Crystal & Symmetry & Case & Method & Result & experimental value \\
\hline
δ3-MoN & - & In-for-Mo substitution (site 1 of 2), 1 in every 16 substituted & GGA-PBEsol & DOS near EF (about ±0.4 eV) 0.408 states/eV per atom & - \\
delta-SnAu & - & - & PW91 & DOS near EF (about ±0.2 eV) 0.315 states/eV per atom; average vF 11.44 10⁵ m/s & - \\
tetragonal SiC & I-4m2, no. 119 & B-for-C substitution, 25% B doping, +0.5% biaxial strain in the (001) plane & GFN1-xTB (tight binding) & theoretical width of the largest electronic gap close to EF 1.056 eV; theoretical electronic gap between occupied and empty levels 0.000 eV & undoped SiC (4H, P63mc): band gap 3.26 eV (indirect) \\
tetragonal Sn₃MgO₄ & I4mm, no. 107 & isolated sheet, 1-layer & PBEsol+D3 & cleaving energy 0.66 J/m² & - \\
tetragonal ZrHfSi₂O₈ & I-4m2, no. 119 & - & GGA-PBEsol & theoretical width of the largest electronic gap close to EF 4.719 eV; theoretical electronic gap between occupied and empty levels 4.719 eV & - \\
antifluorite Na2Se & Fm-3m & - & DFT-LDA & ε∞ (isotropic average) 4.014; direction-averaged n(0) 2.003; double refraction (ne − no) 0.000 & - \\
2H-GeC & - & neutral H in an interstitial position, 48-atom supercell & PBE+D3(BJ) & theoretical width of the largest electronic gap close to EF 1.545 eV; theoretical electronic gap between occupied and empty levels 0.141 eV & - \\
monoclinic SnSSe & Cm, no. 8 & isolated sheet, 1-layer & HSE06@PBE & theoretical min. direct gap 1.557 eV & - \\
monoclinic SnGe₂O₆(001) & C2/c, no. 15 & 5.3 Å slab & MACE-MPA-0 (machine-learned potential) & γ_surf 1.10 J/m² & - \\
rhombohedral AlFe₂Mn & R-3m, no. 166 & neutral missing Fe atom, 32-atom cell, chemical potentials of the pure elements & SevenNet-0 (machine-learned potential) & defect formation enthalpy ΔHf 0.72 eV & - \\
orthorhombic Li₂CP₂ & Fmmm, no. 69 & - & r²SCAN & theoretical electronic band gap 1.12 eV & - \\
orthorhombic Zn₂Cd₂MgTe₅(010) & Imm2, no. 44 & 4.5 Å slab & r²SCAN & E_vac − E_VBM 5.64 eV & - \\